Simulation summary

Task: estimate the DFT-HSE06 result for the (100) face of IrCs₂Cl₄Br₂ (I4/mmm) (7.4 Å thick layer) (remark: doubtful: the cells may be in different spin or electronic states, so their differences needn't come from the stated change).
Answer: ionization potential (IP) 6.97 eV

Task: estimate the r2SCAN+rVV10 result for the (100) face of Zn₃BeS₄ (I4̄2m) (7.8 Å thick layer).
Answer: ionization potential (IP) 6.56 eV

Task: estimate the DFT (LDA) result for the (11-20) surface of CsBr3 (R-3m) (12.8 Å film).
Answer: ionization potential (IP) 6.48 eV

Q: What does WC give for the (010) surface of SrSnS2 (Pmn21) (11.8 Å film)?
A: The ionization potential (IP) is 2.60 eV.

Q: What does BEEF-vdW give for the (010) face of Cu₂SiSeTe₂ (Cmc2₁) (3.5 Å thick layer)?
A: The ionization potential (IP) is 5.03 eV.

Task: estimate the DFT-PBEsol result for a neutral Se-on-S antisite defect in a sheet of ZnPSeS₂ (30 atoms/cell).
Answer: ionization potential (IP) 5.64 eV

Task: estimate the HSE06+D3 result for a two-dimensional crystal of SiBiTe₃ (R3̄) (3-layer-thick film).
Answer: ionization potential (IP) 5.37 eV

Task: estimate the DFT (LDA) result for the (100) face of Sn₄AuRb₃ (Pmmn) (10.6 Å thick layer).
Answer: ionization potential (IP) 2.79 eV

Q: What does DFT (LDA) give for the (111) face of vacancy-ordered double perovskite Cs₂TeBr₆ (18.8 Å thick layer)?
A: The ionization potential (IP) is 6.22 eV.

Task: estimate the HSE12 result for the (010) surface of PbSnSTe (P21/m) (6.5 Å film).
Answer: ionization potential (IP) 4.77 eV

Q: What does HSE06+D3 give for a two-dimensional crystal of PbCa₂Br₆ (C2/m) (1L nanosheet)?
A: The ionization potential (IP) is 7.71 eV.

Q: What does HISS give for the (001) face of spodumene (AlLiSi₂O₆) (4.9 Å thick layer)?
A: The ionization potential (IP) is 8.05 eV.

Task: estimate the r2SCAN+rVV10 result for a two-dimensional crystal of TiHfSe₄ (C2/m) (2-layer-thick film).
Answer: ionization potential (IP) 5.59 eV

Task: estimate the r2SCAN+D3(BJ)-ATM result for a two-dimensional crystal of GaBNP (C2/m) (2-layer-thick film).
Answer: ionization potential (IP) 5.54 eV

Q: What does DFT-r2SCAN give for the (101) face of Lu₂Ba₃O₆ (I4/mmm) (8.4 Å thick layer)?
A: The ionization potential (IP) is 4.23 eV.

Task: estimate the HSEsol result for the (100) face of Pb₂CsCl₅ (Immm) (4.3 Å thick layer).
Answer: ionization potential (IP) 6.90 eV